| Crystal | Case | Method | Remark | Result |
|---|---|---|---|---|
| BPSG (Si28B6P4O75 model, Si:B:P = 14:3:2) | reaction P=O + NH3 → P(NH2)-OH of one molecule with one P=O bond, one typical site, bond length 1.45 Å, first shell of attacked P: O at 1.45, 1.56, 1.56, 1.58 Å, first shell of double-bonded O: 1 P | transition-state theory on r2SCAN+rVV10 | not checked against measurements; the glass is a bond-switching model; other bonds change too; includes the molecule's move from another atom, where it may react more easily; no tunnelling or back reaction | log10 of the prefactor in s⁻¹ (including the zero-point term, 25 °C) 15.9; log10 of the rate constant in s⁻¹ (once the molecule is beside the bond, 400 °C) 3.8; log10 of the prefactor in s⁻¹ (including the zero-point term, 400 °C) 14.5; log10 of the rate constant in s⁻¹ (once the molecule is beside the bond, 900 °C) 8.0; log10 of the prefactor in s⁻¹ (including the zero-point term, 900 °C) 14.2 |
| amorphous SiOCN with 11% H (modelled as Si40O40N18C10H14) | reaction Si-O + HF → Si-F + H-O of one molecule with one Si-O bond, at one 1.63 Å bond picked as typical, with the attacked Si bonded to 2 O, 1 N and 1 C, and the leaving O to 2 Si at an angle of 126° to the bond | transition-state theory on r2SCAN+rVV10 | not checked against measurements; the glass is a bond-switching model; the attacked bond doesn't fully break; no tunnelling or back reaction | log10 of the prefactor in s⁻¹ (including the zero-point term, 900 °C) 12.4 |
| LaAlO3 in the amorphous state | reaction La-O + NH3 → La-NH2 + H-O of one molecule with one La-O bond, at one typical 2.45 Å bond of the attacked LaO6 unit, leaving-group O attached to 1 Al and 3 La, its other bonds at 99°, 112° and 121° to this one | transition-state theory on r2SCAN+rVV10 | not checked against measurements; a learned potential made the glass; other bonds change too; the attacked bond doesn't fully break; a higher saddle may lie on the way; no tunnelling or back reaction | log10 of the prefactor in s⁻¹ (including the zero-point term, 25 °C) 14.2; log10 of the prefactor in s⁻¹ (including the zero-point term, 400 °C) 13.4; log10 of the prefactor in s⁻¹ (including the zero-point term, 900 °C) 13.2 |
| Zn2SiO4 in the amorphous state | reaction Zn-O + H2O → Zn-OH + H-O of one molecule with one Zn-O bond, one 1.93 Å bond, chosen for its low-lying saddle point, between the attacked Zn (bonded to 4 O) and the leaving O (bonded to 1 Si and 2 Zn, at 107° and 117° to the bond) | transition-state theory on r2SCAN+rVV10 | not checked against measurements; a learned potential made the glass; other bonds change too; includes the molecule's move from another atom, where it may react more easily; rough, as the saddle's unstable mode wasn't resolved; the attacked bond doesn't fully break; no tunnelling or back reaction | log10 of the prefactor in s⁻¹ (including the zero-point term, 25 °C) 13.5; log10 of the prefactor in s⁻¹ (including the zero-point term, 400 °C) 13.1; log10 of the prefactor in s⁻¹ (including the zero-point term, 900 °C) 13.0 |
| hydrogenated amorphous SiCN with 39 atomic percent hydrogen (simulated as Si36N22C28H54) | reaction Si-H + H2O → Si-OH + H2 of one molecule with one Si-H bond, at a representative 1.5 Å Si–H bond, with the attacked Si coordinated by 1 H, 1 N and 2 C, and the leaving H by 1 Si | transition-state theory on r2SCAN+rVV10 | not checked against measurements; the glass is a bond-switching model; no tunnelling or back reaction | log10 of the prefactor in s⁻¹ (including the zero-point term, 25 °C) 13.1; log10 of the rate constant in s⁻¹ (once the molecule is beside the bond, 400 °C) -2.5; log10 of the rate per bond in s⁻¹ (in equilibrium with the gas at 1 bar, 400 °C) -5.5; log10 of the prefactor in s⁻¹ (including the zero-point term, 400 °C) 11.9; log10 of the rate constant in s⁻¹ (once the molecule is beside the bond, 900 °C) 3.3; log10 of the rate per bond in s⁻¹ (in equilibrium with the gas at 1 bar, 900 °C) -0.7 |
| low-k organosilicate glass (SiCOH) with a 1:1 CH3:Si ratio (Si22C22O33H66 supercell) | reaction Si-CH3 + HF → Si-F + CH4 of one molecule with one Si-CH3 bond, single typical site: bond length 1.84 Å, Si under attack with 3 O and 1 C neighbors, departing C with 3 H and 1 Si neighbors and angles to the bond of 110°, 111° and 113° | transition-state theory on r2SCAN+rVV10 | not checked against measurements; the glass is a bond-switching model; no tunnelling or back reaction | log10 of the prefactor in s⁻¹ (including the zero-point term, 25 °C) 13.4; log10 of the rate constant in s⁻¹ (once the molecule is beside the bond, 400 °C) -2.2; log10 of the rate per bond in s⁻¹ (in equilibrium with the gas at 1 bar, 400 °C) -5.3; log10 of the prefactor in s⁻¹ (including the zero-point term, 400 °C) 12.5; log10 of the rate constant in s⁻¹ (once the molecule is beside the bond, 900 °C) 3.8; log10 of the rate per bond in s⁻¹ (in equilibrium with the gas at 1 bar, 900 °C) -0.8 |
| OSG network (SiCOH) of composition Si27C18O45H54 with 1.5 silicon atoms per CH3 group | reaction Si-O + H2O → Si-OH + H-O of one molecule with one Si-O bond, for a single site chosen for its low-energy product, bond length 1.64 Å, the Si under attack bound to 3 O and 1 C and the departing O to 2 Si at 140° to that bond | transition-state theory on r2SCAN+rVV10 | not checked against measurements; the glass is a bond-switching model; no tunnelling or back reaction | log10 of the prefactor in s⁻¹ (including the zero-point term, 25 °C) 13.0; log10 of the rate constant in s⁻¹ (once the molecule is beside the bond, 400 °C) -0.6; log10 of the rate per bond in s⁻¹ (in equilibrium with the gas at 1 bar, 400 °C) -4.4; log10 of the prefactor in s⁻¹ (including the zero-point term, 400 °C) 12.0; log10 of the rate constant in s⁻¹ (once the molecule is beside the bond, 900 °C) 4.5; log10 of the rate per bond in s⁻¹ (in equilibrium with the gas at 1 bar, 900 °C) -0.2 |
| amorphous GeS2 | reaction Ge-S + HF → Ge-F + H-S of one molecule with one Ge-S bond, at one 2.26 Å bond picked as typical, with the attacked Ge bonded to 4 S, and the leaving S to 2 Ge at an angle of 82° to the bond | transition-state theory on r2SCAN+rVV10 | not checked against measurements; a learned potential made the glass; no tunnelling or back reaction | log10 of the prefactor in s⁻¹ (including the zero-point term, 900 °C) 13.0 |